| compound | symmetry | system | method | remark | result |
|---|---|---|---|---|---|
| CaP4(010) slab | P2_1/c | 10.3 Å slab | vdW-DF3-opt2 | - | ionization potential 4.70 eV |
| FeIrPt6(100) slab | I4/mmm | 9.6 Å slab | DFT (LDA) | - | magnetic moment 0.54 μB/atom |
| BeLa3LuS7 | P63 | P substituting for S (site 1 of 3), 1 in 14 | DFT-r2SCAN | doubtful | net spin moment of the cell 0.999 μB |
| SrZn3 | Pmmn | - | PET-OMAD-S (machine-learned potential) | - | lowest optical phonon at the zone centre (negative if imaginary) 80.73 cm⁻¹ |
| gittinsite (CaZrSi2O7) | - | - | DD-RSH-CAM | - | calculated band gap 8.60 eV |
| Nb6CN2(10-10) slab | P-31m | 4.6 Å slab | DFT-HSE06 | - | work function 3.35 eV |
| stannite Cu2ZnGeSe4 | - | Fe substitutional on Zn (Fe_Zn), 1 out of 4 | vdW-DF2 | doubtful: the moment doesn't fit the electron count, so bands are partly filled on this k-mesh | net spin moment of the cell 3.627 μB; largest spin moment on one atom 3.042 μB |
| HfSn4S2Se8 | P3m1 | P substitutional on S (P_S) (site 2 of 2), 12.5% P substitution | HSE06+D3(BJ) | - | calculated gap between filled and empty levels 0.320 eV; net spin moment of the cell 1 μB; largest spin moment on one atom 0.291 μB |